Calculations on an iridium dopant on a germanium site in zinc-blende GeSi with hybrid DFT (HSE06) yield a d_NN(Ir–Si) at q = -1 of 2.27 Å and an Ir off-site displacement, q = -1 of 0.25 Å.